First-principles data

Formula; Symmetry; Case; Theory; Energy of cleavage [J m⁻²]
WMo2S6; Cm; sheet, 2 layers; PET-OMAD-S+D3(BJ) (machine-learned potential); 0.93